Simulation summary

| crystal | space group | system | functional | result |
|---|---|---|---|---|
| Cs$_{3}$TeO$_{4}$F | P$\bar{4}$3m, no. 215 | - | r2SCAN | electron effective mass 0.71 electron masses |
| Ga$_{2}$CuAgS$_{2}$Te$_{2}$ | C2, no. 5 | - | r2SCAN | electron effective mass 0.12 electron masses |
| Pd$_{3}$Zr$_{2}$Si | R$\bar{3}$m, no. 166 | - | HSE06 | density of states within about 0.2 eV of the Fermi level 1.089 states/eV per atom |
| AgScO$_{2}$ | P6$_{3}$/mmc, no. 194 | under 4 GPa | evGW0@r²SCAN | theoretical smallest direct gap 4.370 eV |
| Mo$_{3}$NbTaTi | Cmm2, no. 35 | - | r2SCAN | volume 16.4 Å³ per atom |
| ScAgZn2 | Fm-3m | - | SevenNet-l3i5 (machine-learned potential) | lowest optical phonon at the zone centre (negative if imaginary) 111.7 cm⁻¹ |
| InCuZr$_{6}$ | Pm$\bar{3}$, no. 200 | - | r²SCAN+SOC | density of states within about 0.2 eV of the Fermi level 0.875 states/eV per atom |
| InAsS4 | I-4 | - | PET-MAD-S 1.6+D3(BJ) (machine-learned potential) | lowest optical phonon at the zone centre (negative if imaginary) 80.89 cm⁻¹; mean lattice thermal conductivity at 300 K 2.902 W/(m K); lattice thermal conductivity across the c axis at 300 K 2.553 W/(m K); lattice thermal conductivity along the c axis at 300 K 3.600 W/(m K); mean lattice thermal conductivity at 300 K with a single isotope of each element 2.918 W/(m K) |